DFT results

Q: What does r2SCAN give for trigonal Cs2H17 (No. 143) (no spin)?
A: The density ρ is 1.65 g/cm^3 and the E_coh per atom is 2.19 eV per atom.

Task: estimate the r2SCAN+rVV10 result for monoclinic AcGeN (No. 14).
Answer: density ρ 8.08 g/cm^3, decomposition energy ΔEd (compound minus competing phases) 85 meV per atom and E_coh per atom 5.15 eV per atom

Q: What does r2SCAN give for K6TiTe4 (Pmn21)?
A: The density ρ is 2.93 g/cm^3, the decomposition energy ΔEd (compound minus competing phases) is 88 meV per atom and the E_coh per atom is 2.79 eV per atom.

Q: What does PBE give for hexagonal ZnWO4 (No. 181)?
A: The density ρ is 4.02 g/cm^3, the decomposition energy ΔEd (compound minus competing phases) is -36 meV per atom and the E_coh per atom is 5.62 eV per atom.
Measurements on ZnWO4 (P2/c) find a density of 7.87 g/cm³.

Q: What does r2SCAN give for orthorhombic TmScTeS2 (No. 59)?
A: The density ρ is 4.99 g/cm^3.

Task: estimate the r2SCAN+U result for rhombohedral Tl3Fe5O10 (No. 146).
Answer: density ρ 7.59 g/cm^3 and decomposition energy ΔEd (compound minus competing phases) 62 meV per atom

Q: What does r2SCAN+rVV10 give for rhombohedral Rb5InPb8 (No. 166)?
A: The density ρ is 6.71 g/cm^3, the decomposition energy ΔEd (compound minus competing phases) is -12 meV per atom and the E_coh per atom is 2.55 eV per atom.

Q: What does r2SCAN give for cubic Nb3Ni (No. 223)?
A: The density ρ is 8.60 g/cm^3, the decomposition energy ΔEd (compound minus competing phases) is 59 meV per atom, the E_coh per atom is 6.05 eV per atom and the N(EF) is 0.95 per eV per atom.

Task: estimate the r2SCAN result for maleevite (BaSi2B2O8).
Answer: density ρ 3.75 g/cm^3, decomposition energy ΔEd (compound minus competing phases) -14 meV per atom and E_coh per atom 6.57 eV per atom

Q: What does r2SCAN give for tetragonal CsBaP (No. 129)?
A: The density ρ is 3.87 g/cm^3, the decomposition energy ΔEd (compound minus competing phases) is 33 meV per atom and the E_coh per atom is 2.89 eV per atom.

Q: What does r2SCAN+U give for sarcopside Fe3(PO4)2?
A: The density ρ is 3.91 g/cm^3 and the decomposition energy ΔEd (compound minus competing phases) is -27 meV per atom.
In the lab, Fe3(PO4)2 (P21/c) shows a density of 3.94 g/cm³ (sarcopside, calculated from X-ray cell).

Task: estimate the r2SCAN result for Li2Ni4TiO8 (P-1).
Answer: density ρ 5.07 g/cm^3, decomposition energy ΔEd (compound minus competing phases) 35 meV per atom and E_coh per atom 5.08 eV per atom